Calculated properties

Crystal & Case & Functional & Remark & Result \\
\hline
aqueous HF$_2$⁻ etching of the Si–Si bond in Si(NH$_2$)$_3$-SiH$_3$, a cluster model of Si-rich nitride & explicit solvation by 3 further H2O, 1 mol dm⁻³ etchant, associative mechanism as an alternative to the lowest route found & ωB97M-V/C-PCM//B3LYP-D4 & this method missed its lab check & effective activation Gibbs energy at 25 °C (maximum rise above the lowest preceding minimum, reactants included) 80.0 kJ/mol \\
F⁻-assisted aqueous H$_2$O$_2$ oxidation of Si-H in the Si(SiH$_3$)F$_2$-H model cluster of silicon & 3 extra waters included explicitly, relative to the preassociated etchant at 1 M, multistep oxidation path & PBE0-D3(BJ)/SMD//B3LYP-D4 & this method missed its lab check & overall free-energy barrier ΔG‡ (25 °C, largest climb from the reactants or any earlier minimum, even an off-pathway one) 58.4 kJ/mol; lg(k/s⁻¹) per bond from Eyring theory at 25 °C and c(preassociated etchant) = 1 mol/L 2.6 \\
Si–Ge bond cleavage in Si(OH)$_2$F-GeH$_3$ (a cluster model of SiGe) by OH⁻ in aqueous solution & extra explicit waters: 3, etchant: 1 M, mechanism: associative & ωB97M-V/C-PCM//B3LYP-D4 & this method missed its lab check; ωB97M-V's barriers for Ge and SiGe are far above those from measured etch rates & effective activation Gibbs energy at 25 °C (maximum rise above the lowest preceding minimum, reactants included) 43.0 kJ/mol; base-10 logarithm of the per-bond Eyring rate in s⁻¹ at 25 °C and an etchant concentration of 1 mol L⁻¹ 5.3 \\
Zr-N scission by H$_3$PO$_4$ at an oxidized Zr nitride surface (aqueous, cluster model Zr(OH)$_3$-NH$_2$) & pathway other than the lowest located, new ligand first coordinates at the metal center, 3 additional waters treated explicitly, 1 molar etchant & ωB97M-V/C-PCM//B3LYP-D4 & this method missed its lab check; the metal has fewer neighbors than in many solids, so may react far more easily than its film; the metal may hold too few waters; ωB97M-V's barriers on metals are below measured ones & effective activation Gibbs energy at 25 °C (maximum rise above the lowest preceding minimum, reactants included) 76.7 kJ/mol \\
the aqueous cleavage of the Si-N bond of Si(NH2)2(OH)-NH2 (a cluster model of silicon nitride) by water (helped by NH3) & 3 further explicit waters, etchant at 1 mol/L, direct path with no adduct & LC-ωPBE-D3(BJ)/SMD//B3LYP-D4 & this method missed its lab check; ωB97M-V's Si-N barriers are far below those from measured etch rates & effective activation Gibbs energy at 25 °C (maximum rise above the lowest preceding minimum, reactants included) 58.1 kJ/mol; base-10 logarithm of the per-bond Eyring rate in s⁻¹ at 25 °C and an etchant concentration of 1 mol L⁻¹ 2.6 \\
Si–N bond rupture upon H$_3$PO$_4$ attack on the silicon nitride model compound SiF$_3$-NHSiH$_3$ in aqueous media & explicit solvation by 6 further H2O, 1 mol dm⁻³ etchant, associative mechanism as an alternative to the lowest route found & ωB97M-V/C-PCM//B3LYP-D4 & this method missed its lab check; rough, as a constrained structure stands in for a saddle; ωB97M-V's Si-N barriers are far below those from measured etch rates & effective activation Gibbs energy at 25 °C (maximum rise above the lowest preceding minimum, reactants included) 52.5 kJ/mol \\
aqueous oxidation of the SiH-Si back bond at a corner site of an H-capped Si10 cluster modelling silicon (111), by H$_2$O$_2$ with HCl & one-step oxidation by 1 molar preassociated etchant with 3 added explicit waters & ωB97M-V/SMD//B3LYP-D4 & this method missed its lab check & effective activation Gibbs energy at 25 °C (maximum rise above the lowest preceding minimum, reactants included) 131.4 kJ/mol; lg(k/s⁻¹) per bond from Eyring theory at 25 °C and c(preassociated etchant) = 1 mol/L -10.2 \\
the aqueous cleavage of the Si-C bond of Si(OH)2F-CH3 (a cluster model of a low-k organosilicate) by HF with H3O⁺ & 3 further explicit waters, etchant at 1 mol/L, its parts already together, an alternative to the lowest path found, associative path & ωB97M-V/SMD//B3LYP-D4 & this method missed its lab check & effective activation Gibbs energy at 25 °C (maximum rise above the lowest preceding minimum, reactants included) 153.5 kJ/mol \\
Si–H bond of the SiGe model cluster SiH$_2$(GeH$_3$)–H oxidized by aqueous CH3C(O)OOH in the presence of HF & 3 additional explicit waters, 1 M preassociated etchant, alternative (not the lowest) path, one-step oxidation & r²SCAN-D4/SMD//B3LYP-D4 & this method missed its lab check & effective activation Gibbs energy at 25 °C (maximum rise above the lowest preceding minimum, reactants included) 80.5 kJ/mol \\
wet-etch step in which aqueous F⁻ breaks the W-O bond of the WO$_3$ cluster model WO$_2$(OH)-OWO$_2$OH & no extra explicit waters, [etchant] = 1 mol/L, route where the incoming group first coordinates the metal & ωB97M-V/C-PCM//B3LYP-D4 & this method missed its lab check; the metal has fewer neighbors than in many solids, so may react far more easily than its film; the metal may hold too few waters; with so few waters the barrier may be far off; ωB97M-V's barriers on metals are below measured ones; forms with a further bridge, which can be much lower, were left out & effective activation Gibbs energy at 25 °C (maximum rise above the lowest preceding minimum, reactants included) 31.3 kJ/mol; base-10 logarithm of the per-bond Eyring rate in s⁻¹ at 25 °C and an etchant concentration of 1 mol L⁻¹ 7.3 \\
the aqueous oxidation of the Ge-Si bond of GeH3-SiH3 (a cluster model of SiGe) by H2O2 with NH3 & 3 further explicit waters, etchant at 1 mol/L, its parts already together, an alternative to the lowest path found, one-step oxidation & ωB97M-V/SMD//B3LYP-D4 & this method missed its lab check; ωB97M-V's barriers for Ge and SiGe are far above those from measured etch rates & effective activation Gibbs energy at 25 °C (maximum rise above the lowest preceding minimum, reactants included) 88.0 kJ/mol \\
the aqueous cleavage of the Sn-O bond of Sn(CH3)(OH)2-OSn(OH)2CH3 (a cluster model of a tin-oxo resist) by acetic acid & 3 further explicit waters, etchant at 1 mol/L, a path on which the metal first binds the new group & ωB97M-V/C-PCM//B3LYP-D4 & this method missed its lab check; rough, as its top isn't a saddle; the metal has fewer neighbors than in many solids, so may react far more easily than its film; the metal may hold too few waters; ωB97M-V's barriers on metals are below measured ones; forms with a further bridge, which can be much lower, were left out & effective activation Gibbs energy at 25 °C (maximum rise above the lowest preceding minimum, reactants included) 40.0 kJ/mol; base-10 logarithm of the per-bond Eyring rate in s⁻¹ at 25 °C and an etchant concentration of 1 mol L⁻¹ 5.8 \\
splitting of the Si–O linkage of Si(NH$_2$)$_2$(OH)-OSiH$_3$ (a molecular model of silicon oxynitride) by H$_3$PO$_4$ acting with the H$_3$O⁺ cation in aqueous media & reactants plus 3 explicit H2O, preformed etchant complex conc. 1 M, associative mechanism & LC-ωPBE-D3(BJ)/SMD//B3LYP-D4 & this method missed its lab check; probably overstates the barrier, as another protonated group would leave first & effective activation Gibbs energy at 25 °C (maximum rise above the lowest preceding minimum, reactants included) 48.0 kJ/mol; lg(k/s⁻¹) per bond from Eyring theory at 25 °C and c(preassociated etchant) = 1 mol/L 4.4 \\
the aqueous cleavage of the Si-O bond of Si(CH3)3-OH (a cluster model of a low-k organosilicate) by acid hydrolysis with H3O⁺ & 3 further explicit waters, etchant at 1 mol/L, direct path with no adduct & DLPNO-CCSD(T)/CBS//B3LYP-D4 plus ωB97M-V/SMD solvation & this method missed its lab check; a lower path may exist; probably too high, as the hydronium must stay beside the bond & effective activation Gibbs energy at 25 °C (maximum rise above the lowest preceding minimum, reactants included) 71.1 kJ/mol; base-10 logarithm of the per-bond Eyring rate in s⁻¹ at 25 °C and an etchant concentration of 1 mol L⁻¹ 0.3 \\
the aqueous oxidation of the Ge-Si bond of Ge(SiH3)2(OH)-SiH3 (a cluster model of SiGe) by H2O2 with F⁻ & 3 further explicit waters, etchant at 1 mol/L, its parts already together, multistep oxidation & PBE0-D3(BJ)/SMD//B3LYP-D4 & this method missed its lab check; ωB97M-V's barriers for Ge and SiGe are far above those from measured etch rates & effective activation Gibbs energy at 25 °C (maximum rise above the lowest preceding minimum, reactants included) 65.2 kJ/mol; lg(k/s⁻¹) per bond from Eyring theory at 25 °C and c(preassociated etchant) = 1 mol/L 1.4 \\
wet-etch cleavage of the Hf–O bond of Hf(OH)$_3$–OY(OH)$_2$(H$_2$O) (doped/mixed HfO$_2$ cluster model) by HF(aq) with H$_3$O⁺(aq) & microsolvated by 3 additional H2O, c(preassociated etchant) = 1 mol/L, entering ligand first adds to the metal center & PBE0-D3(BJ)/SMD//B3LYP-D4 & this method missed its lab check; the metal has fewer neighbors than in many solids, so may react far more easily than its film; the metal may hold too few waters; ωB97M-V's barriers on metals are below measured ones; forms with a further bridge, which can be much lower, were left out & effective activation Gibbs energy at 25 °C (maximum rise above the lowest preceding minimum, reactants included) 43.0 kJ/mol; lg(k/s⁻¹) per bond from Eyring theory at 25 °C and c(preassociated etchant) = 1 mol/L 5.3 \\